Computed values

Calculations on an Ir interstitial defect in wurtzite GaN (Q = +2, S = 1/2, point group ~Cs) with hybrid DFT (HSE06) (remark: this charge is never the stable one) yield a total spin-up minus spin-down population of the Ga atoms of 0.03 electrons, a total spin-up minus spin-down population of the Ir atoms of 0.52 electrons and a total spin-up minus spin-down population of the N atoms of 0.45 electrons. Calculations on a Si-for-Ga substitution adjacent to an O-for-P substitution in zincblende GaP (F-43m) (Q = +1, S = 1/2, point group ~Cs) with PBEsol on HSE06 geometries (remark: this charge is never the stable one) yield a total spin-up minus spin-down population of the Ga atoms of 0.59 electrons, a total spin-up minus spin-down population of the O atoms of 0.08 electrons, a total spin-up minus spin-down population of the P atoms of 0.30 electrons and a total spin-up minus spin-down population of the Si atoms of 0.02 electrons. With PBEsol on HSE06 geometries, we obtain for a S-for-O substitution in beta-Ga2O3 (net charge +1, electron spin 1/2, host O site with 3 bonds to Ga averaging 1.91 Å, symmetry close to C1) (remark: this charge is never the stable one) a total spin-up minus spin-down population of the Ga atoms of 0.03 electrons, a total spin-up minus spin-down population of the O atoms of 0.49 electrons and a total spin-up minus spin-down population of the S atoms of 0.47 electrons.